{"formula": "AuNiSb₄", "sg": "P2₁/c, monoclinic", "case": "121Sb Mössbauer spectrum", "xc": "r2SCAN", "mean isomer shift against InSb [mm/s]": -1.44}
{"formula": "TlZnAsO4", "sg": "P21", "xc": "r2SCAN", "electrons per atom (filled shells, Tl 6s)": 1.9, "band centre from the valence band top (filled shells, Tl 6s) [eV]": -2.45, "electrons per atom (filled shells, Tl 6p)": 0.5, "band centre from the valence band top (filled shells, Tl 6p) [eV]": -2.73, "electrons per atom (filled shells, Zn 3d)": 9.9, "band centre from the valence band top (filled shells, Zn 3d) [eV]": -4.28}